Computed values

crystal; symmetry; case; method; theoretical minimum direct band gap [eV]
AlB3N4; P-4m2; +3% uniaxial strain along [110], other dimensions held; DD-RSH-CAM; 5.489
TeAsCl; P63mc; [1-100] axis strained by +2.4%, remaining dimensions unchanged; DD-RSH-CAM; 1.750